First-principles data

low-density amorphous InGaZnO4 (4.75 g/cm³), Zn atom (neighbours O at 1.91, 1.94 and 2.21 Å; H at 1.55 Å; nearest metal Zn at 2.77 Å; 1.55 Å from the defect) at an O vacancy holding one H (charge -1; as H on metal; the missing O was bonded to 2 In and 1 Zn; nearest metals In at 2.1 Å, In at 2.1 Å, Zn at 2.2 Å, Zn at 2.7 Å and Zn at 3.6 Å)
functional: r2SCAN
remark: such values missed their lab check; a learned potential made the glass; metals trap two of the electrons, and in HSE06 such forms are almost never as stable as charge +1
C_Q(⁶⁷Zn): 36.5 MHz
EFG tensor asymmetry: 0.79